Simulation summary

| formula | symmetry | system | functional | O site moment, m(O) [μ_B] |
|---|---|---|---|---|
| Co | Fm-3m, #225 | O adatom on the (111) surface, non-reconstructed (332) vicinal, 11.3 Å terraces separated by close-packed type-B steps with triangular microfacets, O at the step in 1-fold coordination with edge Co, O–O spacing 7.3 Å along the step | PBEsol | 0.3 |